Computed values

Formula & System & Functional & Remark & net reaction energy after product desorption [eV] & Desorption energy of the product molecule [eV] & Negative of the adsorption energy of the gaseous product in its most stable adsorbed form found [eV] \\
\hline
Ru(10-10) whose terrace holds 4.4 F atoms per nm² & etch step *RuO + *F → RuOF(g) (the Ru is an adatom, and takes F from the terrace), 0.92 nm² supercell & rev-vdW-DF2//r2SCAN+rVV10 & not checked against measurements; its electronic state is in doubt; r2SCAN+rVV10's magnetism here may be an artefact; the open-shell product is less sure & 5.37 & 5.29 & 5.98 \\